Calculated properties

tetragonal Pb3Sn2SSe4 (100) (space group I4/mmm, no. 139), thickness t = 4.2 Å / r2SCAN+rVV10 / electron affinity: 3.3 eV